Simulation summary

Formula & Case & Theory & Remark & Result \\
\hline
non-crystalline Si$_3$N$_4$ with surface concentrations [NH$_2$] = 4.3 nm⁻² and [NH] = 4.3 nm⁻² & etch step (*N)3Si(OH) + H2O(g) → (*N)2Si(OH)2 + *NH (H2O breaking the Si-N back bond), at the Si atom initially bonded to one O (1.65 Å) and three N (1.73, 1.78, 1.79 Å), 1.79 Å bond cleaved, 1.16 nm² surface cell & HSE06-D3(BJ)//r²SCAN+rVV10 & not checked against measurements; its edge-sharing tetrahedra may be unusually reactive; one patch of a glass that a learned potential made; one site of one small amorphous model; the surface is metastable, as it has a lower form & E$_{rxn}$ (product minus isolated reactants) -1.61 eV \\
reaction Sc(acac)3* → Sc(CH3C(O)CHC(CH2)O)(acac)2* + H* on Sc/Si-terminated ScSi(010) (axes c < a < b) & acac: acetylacetonate & r²SCAN+rVV10//rev-vdW-DF2 & this method puts whole depositions too far uphill & ΔE$_r$ (each adsorbed species calculated separately) -0.44 eV \\
reaction SiH$_2$I$_2$* → SiH$_2$I* + I* on Ni-terminated δ-Ni$_2$Si(100) (b < a < c) with 22.9 Ni per nm² preadsorbed & A = 1.05 nm² & optB88-vdW//rev-vdW-DF2 & not checked against measurements; it may split as it lands; an adsorbed state may be short-lived & ΔE$_r$ (each adsorbed species calculated separately) -2.40 eV \\
reaction O$_2$* → 2 O* on Ru(0001) precovered with 1.3 hfac per nm² & 1.59 nm² cell, hfac: hexafluoroacetylacetonate & r²SCAN+rVV10//rev-vdW-DF2 & not checked against measurements; an adsorbed state may be short-lived; it may split as it lands & ΔE$_r$ (each adsorbed species calculated separately) -4.34 eV \\
hydroxylated anatase TiO2(001), with 4.7 terminal OH per nm² & reaction O-H* + ZrCp(NMe2)3 → O-Zr(C5H5)(NMe2)2* + HNMe2 (first ligand exchange), 1.28 nm² cell & HSE06-D3(BJ)//r²SCAN+rVV10 & not checked against measurements & reaction energy with both reactants and products at infinite separation -1.63 eV; energy change from the separated reactants to the separated products, at the energetically preferred site found -2.04 eV; product-complex energy relative to the separated reactants (products adsorbed, not yet desorbed) -1.74 eV; E$_{des}$ of the gaseous product 0.11 eV \\
CCC(a) → C2(a) + C(a), CoSi$_2$(110), Co/Si termination & - & optB88-vdW//rev-vdW-DF2 & not checked against measurements & ΔE$_r$ (each adsorbed species calculated separately) 0.49 eV \\
the reaction Ni(iPr-amd)2* + H* → Ni(iPr-amd)* + HiPr-amd* on Al-terminated NiAl(100) & HiPr-amd: N,N'-diisopropylacetamidine, iPr-amd: N,N'-diisopropylacetamidinate & r²SCAN+rVV10//rev-vdW-DF2 & this method puts whole depositions too far uphill; an adsorbed state has a lower form, perhaps behind a barrier & ΔE$_r$ (each adsorbed species calculated separately) -5.71 eV \\
amorphous SiO$_2$ with a surface concentration of 1.4 free –OH sites/nm² & etch step (*O)3SiF + HF(g) → (*O)2SiF2 + *OH (HF breaking the Si-O back bond, with a neighbouring group of the surface as the proton's relay), at the Si atom initially bonded to one F (1.58 Å) and three O (1.63, 1.63, 1.65 Å), 1.63 Å bond cleaved, 1.45 nm² surface cell & r²SCAN+rVV10 & not checked against measurements; one patch of a glass that a learned potential made; one site of one small amorphous model; other bonds change too; the surface is metastable, as it has a lower form & E$_{rxn}$ (product minus isolated reactants) -1.32 eV \\
Si(100)-(2×1), with one F on each dimer atom & etch step (*Si)2(*SiF)SiF + Cl2(g) → (*Si)2SiClF + *SiClF (Cl2 breaking the Si-Si dimer bond), 1.18 nm² cell & HSE06-D3(BJ)//r²SCAN+rVV10 with a ωB97M-V cluster correction & not checked against measurements; the molecule's second half may instead land elsewhere or escape & E$_{rxn}$ (product minus isolated reactants) -3.76 eV \\
bare tetragonal W2N(001), of the β-Mo2N type & etch step *NH + HCl(g) → Cl (on 2 W) + *NH-H (HCl splitting its H-Cl bond; once the site has reacted with 1 HCl), cell area 1.46 nm² & r²SCAN+rVV10 & not checked against measurements; the product is barely a minimum; the reference surface relaxed to a lower form; the surface is metastable, as it has a lower form & energy change from the separated reactants to the product -1.28 eV \\
amorphous phase of Si$_4$O$_5$N$_2$ & reaction Si-N + HBr → Si-Br + H-N of one molecule with one Si-N bond, one bond selected for low E$_{TS}$, r = 1.62 Å, CN(attacked Si) = 4 N, CN(leaving N) = 2 Si, θ(Si–N–Si) = 142° & PBE0-D3(BJ) on r²SCAN+rVV10 geometries & the same calculation in r2SCAN+rVV10 missed its lab check on reaction energies; a learned potential made the glass; the attacked bond doesn't fully break & reaction energy relative to the gas-phase molecule and the pristine glass (negative = exothermic) -0.87 eV \\
hydrogen loss from adsorbed CH$_3$CH$_2$CH (CH$_3$CH$_2$CH* → CH$_3$CH$_2$C* + H*) on the Mo/Si-terminated (110) slab of tetragonal MoSi$_2$ & - & optB88-vdW//rev-vdW-DF2 & not checked against measurements & ΔE$_r$ (each adsorbed species calculated separately) -0.41 eV \\